Simulation summary

At the TM level, the O(i)^0 defect in monoclinic Pt5Ag7 (Pm, monoclinic) (36-atom cell) shows a density of states within about 0.4 eV of the Fermi energy of 0.497 states/eV per atom.
At the hybrid DFT (HSE06) level, tetragonal Ti3As (I-4, tetragonal) shows a density of states within about 0.4 eV of the Fermi energy of 0.477 states/eV per atom.
According to hybrid DFT (HSE06), the Pd(Co) defect in hexagonal Mn6IrCo (P-6m2, hexagonal) (1 in 6) has a density of states within about 0.4 eV of the Fermi energy of 0.695 states/eV per atom.
At the hybrid DFT (HSE06) level, NbPd6Zn (P4/mmm) shows a density of states within about 0.4 eV of the Fermi energy of 0.280 states/eV per atom.
At the optB88-vdW level, orthorhombic MnFe4Co2 (Fmm2, orthorhombic) shows a density of states within about 0.4 eV of the Fermi energy of 1.161 states/eV per atom, a spin polarization near the Fermi level of -10.89 % and a maximum local spin moment of 2.565 μB.
According to rMS-RPBEl, the V(Co)^0 defect in trigonal CoAl3 (P-3m1, trigonal) (36-atom cell) has a density of states within about 0.4 eV of the Fermi energy of 0.501 states/eV per atom, a spin polarization near the Fermi level of -16.75 %, a total magnetization of the cell of 5.459 μB and a maximum local spin moment of 0.848 μB.
At the DFT (PBEsol) level, a neutral Si vacancy (site 3 of 3) in Zr2RhPt3Si4 (P-4m2) (40-atom cell) shows a density of states within about 0.4 eV of the Fermi energy of 0.343 states/eV per atom.
According to SOGGA11, the Sn(In) defect in hexagonal Cu5In (P-62m, hexagonal) (1 in 6) has a density of states within about 0.4 eV of the Fermi energy of 0.304 states/eV per atom.